compound & space group & system & functional & calculated minimum direct band gap [eV] \\
\hline
ordered YIn1.5Al0.5N3 & Cm & lattice parameters set to Y2Sc3AlN6 values & HSE & 1.659 \\